DFT results

Nb2Ni (I4/mcm) by MACE-MPA-0 (machine-learned potential) (remark: without LO-TO splitting) -> highest Γ-point phonon frequency 252 cm^-1
LiInS2 (Pna21), neutral Li-on-In antisite, 32-atom cell by r²SCAN+rVV10 -> calculated largest E_g near the Fermi energy 2.460 eV, calculated energy separation between the highest filled and lowest empty states 0.000 eV; vs measured: undoped LiInS2 (Pna21): band gap = 3.57 eV (298 K)
AgGaZn₂ (110) surface (P4/mmm), d_slab = 7.2 Å by r²SCAN+D4+SOC -> density of states N(E) averaged over approximately E_F ± 0.2 eV 0.274 states/eV per atom
CrMoPt₁₄ (P4/mmm) by r²SCAN+rVV10 -> density of states N(E) averaged over approximately E_F ± 0.4 eV 1.036 states/eV per atom, spin polarization near the Fermi level 14.52 %, largest on-site spin moment 3.087 μB
Y3Cu4Si2 (C2/m), (001) surface, 23.0 Å film by r2SCAN (remark: doubtful: the cells may differ in a second way, such as a distortion that only some of them made, so their differences needn't come from the stated change) -> density of states N(E) averaged over approximately E_F ± 0.2 eV 0.441 states/eV per atom
CInZr₃ (110) surface (C2/m), d_slab = 8.4 Å by HSE06 (remark: doubtful: it includes the strain energy of another functional's geometry) -> surface energy σ 1.8 J/m²
Be₂P₄SiSn (I4̄) by LDA -> hole conductivity effective mass (directional harmonic mean) 0.259 mₑ
CaCu2Si (P63/mmc) by WC -> calculated energy gap 0.0 eV
AuCu₃O₈Rb₄ (Cm) by PBEsol (remark: doubtful: it relaxed to a cell whose proportions differ from the given one's by over 8%) -> m_e* 1.52 mₑ
Cu₃Pt₄ (100) surface (I4/mmm), d_slab = 4.1 Å by PBEsol -> surface energy σ 2.2 J/m²
Al₃Cu₇Ru₂ (P3m1), point defect Va_Cu⁰ (next to 3 Al and 8 Cu), 36-atom supercell, referenced to the pure elements by HSE06 (remark: doubtful: it includes the strain energy of another functional's geometry) -> formation energy E_f 0.2 eV
Be₂Re (101̄0) surface (P6₃/mmc), d_slab = 3.8 Å by PBEsol -> mean nearest-neighbour distance 2.213 Å, film thickness measured between the outermost atomic centers 2.590 Å, closest atom–atom distance 2.069 Å
CaNi₄Sn₂ (I4/mcm) by HSE06 -> density of states N(E) averaged over approximately E_F ± 0.4 eV 0.403 states/eV per atom
Ga₂PdSc₄Zn, (112̄0) surface slab, slab thickness ca. 9 Å, Miller indices {110} in the underlying cubic lattice, In substitution at the outermost Ga positions by HSE12s -> calculated energy gap 0.0 eV
BaAu3Ge (I4mm), (100) surface, 11.9 Å film by v2-sregTM -> calculated energy gap 0.0 eV
Cs2MoOF5 (I4mm) by LDA -> largest on-site spin moment 0.817 μB
AlSZr₃ (Cmcm), point defect Hf_Zr (15-fold site), 1/18 substitution by r2SCAN -> substitution energy E_sub 0.3 eV
titanium disilicide (P3₂12), point defect Ta_Ti, 1/9 substitution by HISS -> density of states N(E) averaged over approximately E_F ± 0.4 eV 0.272 states/eV per atom
GeRh₂SiSr (110) surface (P4/nmm), d_slab = 6.3 Å by PBEsol -> work function Φ 3.7 eV
CoNi3Cu2 (Pmn21), (100) surface, 4.9 Å film by HSE03 -> calculated energy gap 0.0 eV
CoFe₅Ni₄ (110) surface (P4/mmm), d_slab = 7.0 Å by HSE12s -> calculated energy gap 0.0 eV
As₅Ga₂In₄P (Pm) by LDA -> calculated energy separation between the highest filled and lowest empty states 0.049 eV
AuCa₆Pt₅ (001) surface (Immm), d_slab = 14.7 Å by HISS (remark: doubtful: it includes the strain energy of another functional's geometry) -> surface energy σ 0.8 J/m²
D019 Ir₃W (101̄1) surface (P6₃/mmc), d_slab = 6.4 Å by LDA -> work function Φ 4.9 eV
LiNbO3-type ZnTiO3 (R3c), Ir substituting for Ti, 1 in 8 by r2SCAN -> substitution energy E_sub 8.2 eV
Cd₄Sc₆SiZn (Amm2) by MACE-MPA-0 (machine-learned potential) -> volume 21 Å³ per atom
Ag2ZnSiSe2Te2 (Fmm2) by PET-OMAD-S (machine-learned potential) -> modulus of rigidity (Hill average) 15.82 GPa, Hill-averaged Young's modulus 43.15 GPa, highest Γ-point phonon frequency of the simulation cell 364.8 cm^-1, Hill-averaged Poisson ratio 0.364, isotropic aggregate V_P 3.604 km s⁻¹, isotropic aggregate V_S 1.666 km s⁻¹
Br₃ClI₄Zr₄ (P1) by PET-OMat-S+D3(BJ) (machine-learned potential) -> formation energy -1.4 eV atom⁻¹
Co₃Mn (0001) surface (R3̄m), d_slab = 3.9 Å by HSE06 (remark: doubtful) -> work function Φ 4.3 eV
F₆Fr₂W (Fm3̄m), point defect Frᵢ⁰, 36-atom supercell, referenced to the pure elements by PET-MAD-S 1.6 (machine-learned potential) -> formation energy E_f 0.5 eV
Cu₃MgNi₃Sc₅ (Imm2) by PBEsol -> density of states N(E) averaged over approximately E_F ± 0.4 eV 0.658 states/eV per atom, mixing energy relative to MgSc₅Cu₆ and MgSc₅Ni₆ in the Immm structure -0.495 meV per atom
Hf₅MnZn₅Zr (Imm2) by r2SCAN -> density of states N(E) averaged over approximately E_F ± 0.4 eV 0.444 states/eV per atom, mixing energy relative to Zr₆MnZn₅ and Hf₆MnZn₅ in the Immm structure 2.684 meV per atom